Calculated properties

We ran PBEsol on Mn substituting for Co (site 3 of 3) in Fe6Co5Pd (P-3m1) (1 in 15) and found that its density of states within about 0.4 eV of the Fermi level is 0.900 states/eV per atom, its spin polarisation near the Fermi level is -53.70 %, its net spin moment of the cell is 77.04 μB and its largest spin moment on one atom is 2.813 μB.
We ran r2SCAN on a (100) thin film of ZrTiAs (roughly 8 Å in thickness, outermost Ti sites occupied by V) (remark: doubtful) and found that its work function is 3.90 eV.
We ran PBEsol on the (010) surface of Sr₃In₄Ge₂ (#12) (6.9 Å thin film) and found that its surface energy is 0.78 J/m².
We ran r2SCAN+rVV10 on the neutral point defect V_Au in Fr₄AuCl₃ (#65) (32-atom host supercell) and found that its net spin moment of the cell is 1 μB and its largest spin moment on one atom is 0.022 μB.
When the point defect Pb_Al in BeGaAlSe₄ (#82) (substitution level 1/8) is calculated with vdW-DF-cx (remark: doubtful: the moment doesn't fit the electron count, so bands are partly filled on this k-mesh), the net spin moment of the cell is 0.732 μB and the largest spin moment on one atom is 0.086 μB.
When a 2D sheet of Ni₅AlSe₂ (#139) (3-layer stack) is calculated with rVV10, the density of states within about 0.2 eV of the Fermi level is 0.531 states/eV per atom.
We ran r2SCAN on the point defect Ga_B (next to 1 C) in B₆C (#166) (substitution level 1/48) and found that its lattice constant a is 5.609 Å, its lattice constant c is 12.22 Å, its mean distance from the doped site to its nearest neighbour is 1.789 Å and its change in volume per atom is 2.092 %.
When a neutral Mg interstitial in Mg5Y3 (Cmmm) (32-atom cell) is calculated with PBEsol, the density of states within about 0.4 eV of the Fermi level is 0.800 states/eV per atom.
We ran MGGAC on Sc₄CNS₂ (#10) and found that its density of states within about 0.4 eV of the Fermi level is 0.247 states/eV per atom.
When the point defect Pt_Ir (next to 1 Co and 6 La) in La₆Ir₂CoAu (#146) (substitution level 1/6) is calculated with HSE06, the density of states within about 0.4 eV of the Fermi level is 0.676 states/eV per atom.
We ran PBEsol on the (112̄0) surface of HfAuAl (#187) (8.8 Å thin film) and found that its surface energy is 1.91 J/m².
When Ge substituting for Al in PtCu2Al (I-4m2) (1 in 8) is calculated with r2SCAN, the lattice constant a is 3.760 Å, the lattice constant c is 7.375 Å, the mean distance from the doped site to its 12 nearest neighbours is 2.655 Å and the change in volume per atom is 0.289 %.
When the point defect Nb_W in Na₂WO₄ (#141) (substitution level 1/4) is calculated with LDA (remark: doubtful: it includes the strain energy of another functional's geometry), the substitution energy is 1.68 eV.
We ran PBEsol on the neutral point defect Cᵢ in LaRu (#194) (32-atom host supercell) (remark: doubtful) and found that its density of states within about 0.4 eV of the Fermi level is 0.661 states/eV per atom.
When Sr3Cu2In4 (C2/m) is calculated with AM05, the density of states within about 0.2 eV of the Fermi level is 0.500 states/eV per atom.
We ran r2SCAN+rVV10 on NiNbP₂ (#194) and found that its energy of formation is -0.83 eV per atom.
We ran HSE06+D3(BJ) on a neutral Sb vacancy (site 2 of 2) in ScBiSb2Te6 (Cm) (30-atom cell, from the pure elements) (remark: doubtful: it includes the strain energy of another functional's geometry) and found that its defect formation energy is 2.38 eV.
We ran PBEsol on the (100) surface of Cd₂ZnSeTe₂ (#119) (8.8 Å thin film) and found that its ionization potential is 5.28 eV.
When a neutral Ru vacancy in Hf2RuSi2 (C2/m) (30-atom cell) is calculated with SOGGA, the density of states within about 0.4 eV of the Fermi level is 0.506 states/eV per atom.
We ran r2SCAN on the point defect Zr_Ta (site 2 of 2) in Ti₃Ta₂NbRu₆ (#99) (substitution level 1/4) and found that its lattice constant a is 4.411 Å, its lattice constant c is 9.369 Å, its mean distance from the doped site to its 8 nearest neighbours is 2.747 Å and its change in volume per atom is 0.823 %.
When BaNiCu₂ (#160) is calculated with PBEsol, the lowest optical phonon at the zone centre (negative if imaginary) is 44.83 cm⁻¹.
We ran HSEsol on the (100) surface of CsKS (#129) (15.1 Å thin film) (remark: doubtful: it includes the strain energy of another functional's geometry) and found that its surface energy is 0.23 J/m².
We ran HISS on the (010) surface of ordered Cd₀.₇₅Zn₀.₂₅S₀.₇₅Te₀.₂₅ (#8) (8.3 Å thin film) and found that its calculated smallest direct gap is 3.073 eV.
When the (001) surface of BaIn₄Bi₂ (#136) (8.0 Å thin film) is calculated with LDA, the work function is 3.54 eV.
We ran PBEsol on the neutral point defect Ca_In in Ca₅InSi₂ (#69) (32-atom host supercell) and found that its density of states within about 0.4 eV of the Fermi level is 0.564 states/eV per atom.
When a 2D sheet of HfZrNbS₆ is calculated with HSE12s, the work function is 5.49 eV.
We ran vdW-DF2 on TaNb2W2Si10 (Fmmm) and found that its density of states within about 0.4 eV of the Fermi level is 0.242 states/eV per atom.
We ran HSE06 on the neutral point defect Si_B in YFe₂BSi (#107) (25-atom host supercell) and found that its density of states within about 0.4 eV of the Fermi level is 0.391 states/eV per atom, its spin polarisation near the Fermi level is -13.43 %, its net spin moment of the cell is 26.71 μB and its largest spin moment on one atom is 2.939 μB.
We ran HSE06 on a neutral Ge vacancy (site 6 of 6) in SnGe6STe6 (Cm) (42-atom cell, from the pure elements) (remark: doubtful: it includes the strain energy of another functional's geometry) and found that its defect formation energy is 0.19 eV.
When the point defect Ga_Ge (site 1 of 2) in Y₈AuGe₅ (#82) (substitution level 1/10) is calculated with OFR2 (remark: doubtful: it includes the strain energy of another functional's geometry), the substitution energy is 1.13 eV.
When BaSrPdAl (#160) is calculated with PET-OMat-S (machine-learned potential), the elastic constant C11 is 22.50 GPa, the elastic constant C12 is 7.57 GPa, the elastic constant C13 is -8.73 GPa, the elastic constant C33 is -8.09 GPa and the elastic constant C44 is -0.51 GPa.
When LaNiCuSi2 (P4/nmm) is calculated with HSE06, the density of states within about 0.2 eV of the Fermi level is 0.297 states/eV per atom.